{"formula": "InCu₄Au", "sg": "No. 156", "xc": "OFR2", "enthalpy of formation [eV per atom]": 0.17}
{"formula": "InGeSbSe₄", "sg": "No. 160", "xc": "rVV10", "enthalpy of formation [eV per atom]": -0.33}
{"formula": "CoV", "sg": "No. 221", "xc": "RPA@PBEsol", "remark": "doubtful: it includes the strain energy of another functional's geometry", "enthalpy of formation [eV per atom]": -0.07}
{"formula": "Zn₄SnSe₅", "sg": "No. 119", "xc": "r²SCAN", "enthalpy of formation [eV per atom]": -0.66}
{"formula": "MgPd₅", "sg": "No. 189", "xc": "HSE", "remark": "doubtful: it includes the strain energy of another functional's geometry", "enthalpy of formation [eV per atom]": -0.41}
{"formula": "Sn₂YLa", "sg": "No. 38", "xc": "PBEsol+SOC", "remark": "doubtful: it includes the strain energy of another functional's geometry", "enthalpy of formation [eV per atom]": -0.81}
{"formula": "NbZrC", "sg": "P3m1", "xc": "HSE", "remark": "doubtful: it includes the strain energy of another functional's geometry", "enthalpy of formation [eV per atom]": -0.63}
{"formula": "Ba₆S₅Te", "sg": "No. 12", "xc": "SCAN", "remark": "doubtful: it includes the strain energy of another functional's geometry", "enthalpy of formation [eV per atom]": -2.34}
{"formula": "MoRh2", "sg": "Immm", "xc": "MACE-MPA-0 (machine-learned potential)", "enthalpy of formation [eV per atom]": -0.16}
{"formula": "V₂ZrBaO₈", "sg": "No. 164", "xc": "HSE", "enthalpy of formation [eV per atom]": -3.01}
{"formula": "AlCu₂Zr", "sg": "No. 194", "xc": "GGA-PBEsol", "enthalpy of formation [eV per atom]": -0.38}
{"formula": "MgCa₅SSe₅", "sg": "No. 8", "xc": "DFT-LDA", "enthalpy of formation [eV per atom]": -2.00}
{"formula": "MoNb₂Ta", "sg": "No. 71", "xc": "HSE", "remark": "doubtful: it includes the strain energy of another functional's geometry", "enthalpy of formation [eV per atom]": -0.12}
{"formula": "Li₂Ca₃Sr", "sg": "No. 99", "xc": "r2SCAN+SOC", "enthalpy of formation [eV per atom]": 0.01}
{"formula": "VCu₂S₄", "sg": "No. 111", "xc": "SCAN+rVV10", "enthalpy of formation [eV per atom]": -0.63}
{"formula": "CdCa₂Te₂S", "sg": "No. 71", "xc": "WC", "enthalpy of formation [eV per atom]": -1.35}
{"formula": "Tl₂AgRbBrCl₃", "sg": "No. 6", "xc": "GGA-PBEsol", "enthalpy of formation [eV per atom]": -1.06}
{"formula": "IrCe", "sg": "No. 194", "xc": "RPA@r2SCAN", "remark": "doubtful: it includes the strain energy of another functional's geometry", "enthalpy of formation [eV per atom]": -0.77}
{"formula": "Pb₂Cs₂BrCl₅", "sg": "No. 8", "xc": "DFT-LDA", "remark": "doubtful: it includes the strain energy of another functional's geometry", "enthalpy of formation [eV per atom]": -1.63}
{"formula": "BiNbHf₂", "sg": "No. 123", "xc": "r²SCAN", "enthalpy of formation [eV per atom]": -0.16}
{"formula": "Pb₃Se₄", "sg": "No. 55", "xc": "GGA-PBEsol", "remark": "doubtful: it relaxed to a cell whose proportions differ from the given one's by over 8%", "enthalpy of formation [eV per atom]": -0.32}
{"formula": "VZnAgS₃O", "sg": "No. 1", "xc": "r²SCAN", "enthalpy of formation [eV per atom]": -0.98}
{"formula": "CdYLa₂", "sg": "No. 123", "xc": "GGA-PBEsol", "enthalpy of formation [eV per atom]": -0.11}
{"formula": "SnGe₃", "sg": "No. 8", "xc": "HSE", "enthalpy of formation [eV per atom]": 0.04}